Simulation summary

Calculations on monoclinic Sr2ScSbO6 in C2/m with optB88-vdW yield a conduction-band effective mass of 0.58 m_0.

With DFT-PBEsol, we obtain for SrBaMgPAs in Cmc21 a conduction-band effective mass of 0.45 m_0.

With r2SCAN+D3(BJ)-ATM, we obtain for trigonal LiIrSe2 (lithium iridium selenide) in P-3m1 (remark: doubtful) a conduction-band effective mass of 0.34 m_0.

Calculations on monoclinic HfH2SeS in C2/m with r2SCAN+D3(BJ)-ATM yield a conduction-band effective mass of 0.54 m_0.

Calculations on orthorhombic In2GaAl2Sb5 (indium gallium aluminum antimonide) in Imm2 with DFT-PBEsol (remark: doubtful: the gap is so narrow that the bands may be inverted) yield a conduction-band effective mass of 0.03 m_0.

Calculations on Cs4AuBr2Cl in P2/m with DFT-PBEsol (remark: doubtful) yield a conduction-band effective mass of 0.58 m_0.

Calculations on monoclinic Cd3PCl3 in Pm with DFT-HSE06 yield a conduction-band effective mass of 0.26 m_0.

Calculations on monoclinic KNaYScTe4 in P2/m with DFT-PBEsol (remark: doubtful) yield a conduction-band effective mass of 0.54 m_0.

With SCAN+rVV10, we obtain for rhombohedral CdB2SiO6 in R-3 a conduction-band effective mass of 0.57 m_0.

With r2SCAN-L, we obtain for trigonal CsKLi2Te2 (cesium potassium lithium telluride) in P-3m1 (remark: doubtful: the cell isn't fully relaxed) a conduction-band effective mass of 0.30 m_0.

Calculations on Rb2Mg2PSb in P4mm with WC yield a conduction-band effective mass of 0.17 m_0.

With DFT-PBEsol, we obtain for trigonal La4Y2O9 (lanthanum yttrium oxide) in P-3m1 a conduction-band effective mass of 1.18 m_0.

Calculations on trigonal Hg3Al3S3I2Br in P31m with SOGGA (remark: doubtful) yield a conduction-band effective mass of 0.31 m_0.

Calculations on monoclinic MgHg3S2SeTe in Cm with HISS yield a conduction-band effective mass of 0.10 m_0.

Calculations on tetragonal TiSiC2 in P-4m2 with SCAN+rVV10 yield a conduction-band effective mass of 0.52 m_0.

Calculations on Mg2SnSiO6 in R3 with vdW-DF2 yield a conduction-band effective mass of 0.37 m_0.

With DFT-r2SCAN, we obtain for tetragonal Ca2Na2SeTeF2 in P4mm a conduction-band effective mass of 0.35 m_0.

With DFT (LDA), we obtain for cubic intermetallic TaRuBi in F-43m (remark: doubtful) a conduction-band effective mass of 0.22 m_0.

With DFT-HSE06, we obtain for orthorhombic In2Ga2As2PSb in Cmm2 a conduction-band effective mass of 0.04 m_0.

Calculations on rhombohedral Sn5S2Se2Te in R3m with DFT-r2SCAN (remark: doubtful: the gap is so narrow that the bands may be inverted) yield a conduction-band effective mass of 0.15 m_0.

With PBEsol+U, we obtain for monoclinic MgAs2O6 in C2/m a conduction-band effective mass of 0.42 m_0.

Calculations on Mg4SnSe5 in Immm with DFT-HSE06 yield a conduction-band effective mass of 0.30 m_0.

Calculations on trigonal PGaSO6 in P312 with DFT-r2SCAN yield a conduction-band effective mass of 0.54 m_0.

With r2SCAN+D4, we obtain for Bi3SbTe4Br4 in Cm a conduction-band effective mass of 0.52 m_0.

With DFT-HSE06, we obtain for NbOsP in F-43m a conduction-band effective mass of 0.28 m_0.

Calculations on tetragonal Lu2MoO6 (lutetium molybdenum oxide) in I-42m with DFT-r2SCAN yield a conduction-band effective mass of 2.64 m_0.

With LAK, we obtain for monoclinic Cs2HgSnS4 (cesium mercury tin sulfide) in C2 a conduction-band effective mass of 0.43 m_0.

Calculations on orthorhombic KGaS3 (potassium gallium sulfide) in Cmc21 with DFT-PBEsol yield a conduction-band effective mass of 0.35 m_0.

With r2SCAN+D4, we obtain for hexagonal KLaO2 (potassium lanthanum oxide) in P63/mmc a conduction-band effective mass of 0.98 m_0.

Calculations on monoclinic Mg4Hg2Se4TeS in Cm with DFT-HSE06 yield a conduction-band effective mass of 0.15 m_0.

Calculations on monoclinic Na2BeGeSe2S2 in C2 with DFT-r2SCAN yield a conduction-band effective mass of 1.89 m_0.

With DFT-r2SCAN, we obtain for monoclinic SiGe3C6 in Cm a conduction-band effective mass of 0.48 m_0.